LAK ΔSCF on r²SCAN geometries gives a Zn atom (with a share of the trapped electrons; neighbours O at 1.94, 2.11 and 2.11 Å; nearest metal In at 2.57 Å; 3.01 Å from the defect) at interstitial H (charge -1; as a hydroxyl; nearest metals Ga at 2.4 Å, Zn at 2.5 Å, Ga at 2.7 Å, In at 2.9 Å and Zn at 3.0 Å) in amorphous InGaZnO4 of low density (5.53 g/cm³) (remark: not checked against measurements; a learned potential made the glass; metals trap two of the electrons, and in HSE06 such forms are almost never as stable as charge +1; includes a lasting rearrangement of the glass; without the cell's charged background, about 0.2 eV higher per unit of positive charge) a ΔEB(Zn 2p) with respect to the pristine-film Zn average of -0.23 eV. LAK ΔSCF on r²SCAN geometries predicts that a Zn atom (neighbours O at 2.03, 2.08, 2.18 and 2.20 Å; H at 1.68 Å; nearest metal Zn at 2.94 Å; 1.68 Å from the defect) at interstitial H (charge -1; as H on metal; nearest metals Zn at 1.7 Å, In at 2.1 Å, Zn at 2.3 Å, Ga at 2.6 Å and In at 3.2 Å) in amorphous mixed oxide of indium, gallium and zinc in the atomic proportions 1:1:2 (remark: not checked against measurements; a learned potential made the glass; usually not the lowest form at this charge; without the cell's charged background, about 0.2 eV higher per unit of positive charge) has a ΔEB(Zn 2p) with respect to the pristine-film Zn average of -0.19 eV. LAK ΔSCF on r²SCAN geometries gives a Zn atom (neighbours O at 1.93, 1.96, 1.99 and 2.05 Å; nearest metal Ga at 2.98 Å) in amorphous mixed oxide of indium, gallium and zinc in the atomic proportions 2:3:1 (defect-free, quenched sample 2) (remark: not checked against measurements; a learned potential made the glass) a ΔEB(Zn 2p) with respect to the pristine-film Zn average of 0.12 eV. LAK ΔSCF on r²SCAN geometries predicts that a Zn atom (neighbours O at 2.06, 2.10, 2.12 and 2.41 Å; H at 1.55 Å; nearest metal In at 2.88 Å; 1.55 Å from the defect) at interstitial H (charge -1; as H on metal; nearest metals Zn at 1.5 Å, Ga at 2.1 Å, In at 3.3 Å, Zn at 3.4 Å and Ga at 3.5 Å) in amorphous mixed oxide of indium, gallium and zinc in the atomic proportions 1:2:1 (remark: not checked against measurements; a learned potential made the glass; usually not the lowest form at this charge; includes a lasting rearrangement of the glass; without the cell's charged background, about 0.2 eV higher per unit of positive charge) has a ΔEB(Zn 2p) with respect to the pristine-film Zn average of 0.25 eV. HSE06 ΔSCF on r²SCAN geometries predicts that a Zn atom (neighbours O at 1.94, 1.95 and 2.03 Å; H at 1.61 Å; nearest metal Ga at 3.05 Å; 1.61 Å from the defect) at an O vacancy holding one H (charge +1; as H on metal; the missing O was bonded to 2 Ga and 1 Zn; nearest metals Zn at 1.9 Å, Ga at 2.1 Å, Ga at 2.2 Å, Ga at 3.2 Å and Zn at 3.2 Å) in amorphous ternary oxide containing gallium and zinc in a mole ratio of 1 to 1 (remark: not checked against measurements; a learned potential made the glass; without the cell's charged background, about 0.2 eV higher per unit of positive charge) has a ΔEB(Zn 2p) with respect to the pristine-film Zn average of 0.00 eV. LAK ΔSCF on r²SCAN geometries gives a Zn atom (with a share of the trapped electrons; neighbours O at 1.82, 1.87 and 1.90 Å; nearest metal Zn at 2.89 Å; 3.33 Å from the defect) at an O vacancy (charge 0; the missing O was bonded to 3 In and 1 Zn; nearest metals Zn at 1.8 Å, In at 2.0 Å, In at 2.5 Å, In at 2.7 Å and Zn at 2.8 Å) in amorphous ternary oxide containing indium and zinc in a mole ratio of 1 to 1 (remark: not checked against measurements; a learned potential made the glass) a ΔEB(Zn 2p) with respect to the pristine-film Zn average of 0.33 eV. HSE06 ΔSCF on r²SCAN geometries gives a Zn atom (with a share of the trapped electrons; neighbours O at 2.00, 2.03 and 2.10 Å; nearest metal Zn at 2.52 Å; 2.41 Å from the defect) at interstitial H (charge -1; as a hydroxyl; nearest metals Zn at 2.2 Å, Zn at 2.4 Å, Zn at 2.4 Å, Zn at 2.4 Å and Zn at 2.4 Å) in amorphous In-Zn oxide (In:Zn = 1:3) (remark: not checked against measurements; a learned potential made the glass; it may ionize in a larger cell; metals trap two of the electrons, and in HSE06 such forms are almost never as stable as charge +1; without the cell's charged background, about 0.2 eV higher per unit of positive charge) a ΔEB(Zn 2p) with respect to the pristine-film Zn average of -0.28 eV. r²SCAN ΔSCF predicts that a Zn atom (neighbours O at 1.99, 2.02, 2.03, 2.16 and 2.16 Å; nearest metal Ga at 3.02 Å) in amorphous ternary oxide containing gallium and zinc in a mole ratio of 2 to 1 (defect-free, quenched sample 1) (remark: not checked against measurements; a learned potential made the glass) has a ΔEB(Zn 2p) with respect to the pristine-film Zn average of -0.05 eV. HSE06 ΔSCF on r²SCAN geometries predicts that a Zn atom (neighbours O at 1.92, 1.99 and 2.02 Å; H at 1.64 Å; nearest metal Zn at 2.90 Å; 1.64 Å from the defect) at interstitial H (charge -1; as H on metal; nearest metals Zn at 1.6 Å, Zn at 1.7 Å, Zn at 2.9 Å, Ga at 3.0 Å and Zn at 3.2 Å) in amorphous ternary oxide containing gallium and zinc in a mole ratio of 1 to 2 (remark: not checked against measurements; a learned potential made the glass; usually not the lowest form at this charge; without the cell's charged background, about 0.2 eV higher per unit of positive charge) has a ΔEB(Zn 2p) with respect to the pristine-film Zn average of 0.29 eV. LAK ΔSCF on r²SCAN geometries predicts that a Zn atom (neighbours O at 1.86, 1.87 and 1.92 Å; nearest metal Zn at 2.96 Å; 2.77 Å from the defect) at interstitial H (charge +1; as a hydroxyl; nearest metals Zn at 2.4 Å, Ga at 2.5 Å, Zn at 2.6 Å, Zn at 2.8 Å and Zn at 2.9 Å) in amorphous mixed oxide of indium, gallium and zinc in the atomic proportions 1:3:6 (remark: not checked against measurements; a learned potential made the glass; without the cell's charged background, about 0.2 eV higher per unit of positive charge) has a ΔEB(Zn 2p) with respect to the pristine-film Zn average of 0.46 eV. r²SCAN ΔSCF predicts that a Zn atom (neighbours O at 1.97, 1.97, 2.01 and 2.04 Å; nearest metal Zn at 3.02 Å; 2.65 Å from the defect) at an O vacancy (charge +2; the missing O was bonded to 1 In, 1 Ga and 1 Zn; nearest metals In at 2.2 Å, Ga at 2.5 Å, Zn at 2.7 Å, Zn at 3.0 Å and Ga at 3.8 Å) in amorphous mixed oxide of indium, gallium and zinc in the atomic proportions 1:3:2 (remark: not checked against measurements; a learned potential made the glass; includes a lasting rearrangement of the glass; without the cell's charged background, about 0.2 eV higher per unit of positive charge) has a ΔEB(Zn 2p) with respect to the pristine-film Zn average of -0.57 eV. r²SCAN ΔSCF on HSE06 geometries gives a Zn atom (bonded to 4 O at 1.88 to 2.16 Å; 6.1 Å into the amorphous InGaZnO4 from the interface) in a stack of amorphous HfO2 on amorphous InGaZnO4 (remark: atoms' shifts narrowly missed their lab check; one small model of the interface) a core-level shift (CLS) of Zn 2p from its mean binding energy at interior sites of the amorphous InGaZnO4 of 0.35 eV. HSE06 ΔSCF on r²SCAN geometries predicts that a Zn atom (neighbours O at 1.93, 1.98, 2.17 and 2.37 Å; H at 1.70 Å; nearest metal Zn at 2.61 Å; 1.7 Å from the defect) at an O vacancy holding one H (charge +1; as H on metal; the missing O was bonded to 1 In, 1 Ga and 2 Zn; nearest metals Zn at 1.9 Å, Zn at 2.0 Å, Ga at 2.9 Å, Ga at 3.0 Å and In at 3.7 Å) in amorphous mixed oxide of indium, gallium and zinc in the atomic proportions 4:2:3 (remark: not checked against measurements; a learned potential made the glass; includes a lasting rearrangement of the glass; without the cell's charged background, about 0.2 eV higher per unit of positive charge) has a ΔEB(Zn 2p) with respect to the pristine-film Zn average of 0.45 eV. HSE06 ΔSCF on r²SCAN geometries predicts that a Zn atom (neighbours O at 1.88, 1.96 and 1.97 Å; H at 1.68 Å; nearest metal Zn at 2.88 Å; 1.68 Å from the defect) at an O vacancy holding two H (charge 0; as two H on metals; the missing O was bonded to 3 In; nearest metals In at 2.0 Å, In at 2.2 Å, In at 2.5 Å, Zn at 2.6 Å and In at 3.6 Å) in amorphous mixed oxide of indium, gallium and zinc in the atomic proportions 3:1:1 (remark: not checked against measurements; a learned potential made the glass) has a ΔEB(Zn 2p) with respect to the pristine-film Zn average of -0.21 eV. r²SCAN ΔSCF gives selenium substituting for oxygen in zinc monoxide (ZnO) (charge +2, atom: Zn with 4 O at 1.91 to 2.18 Å, 1 Se at 2.61 Å and 2 Zn at 2.72 Å, 2.6 Å from the defect) (remark: such values missed their lab check, which had only other elements) a binding-energy shift of the Zn 2p photoemission peak from its position in the defect-free material of 1.36 eV, an initial-state contribution to the Zn 2p core-level shift relative to the perfect crystal of 1.61 eV and a final-state relaxation contribution to the Zn 2p BE shift from the perfect-lattice value of -0.25 eV. LAK ΔSCF on r²SCAN geometries gives a Zn atom (with a share of the trapped electrons; neighbours O at 1.96 and 1.97 Å; nearest metal Zn at 2.42 Å; 1.66 Å from the defect) at an O vacancy holding one H (charge -1; as H on metal; the missing O was bonded to 4 Zn; nearest metals Zn at 1.5 Å, Zn at 1.7 Å, In at 2.1 Å, Zn at 2.7 Å and Zn at 3.3 Å) in amorphous mixed oxide of indium, gallium and zinc in the atomic proportions 1:1:4 (remark: not checked against measurements; a learned potential made the glass; it may ionize in a larger cell; metals trap two of the electrons, and in HSE06 such forms are almost never as stable as charge +1; without the cell's charged background, about 0.2 eV higher per unit of positive charge) a ΔEB(Zn 2p) with respect to the pristine-film Zn average of -0.24 eV.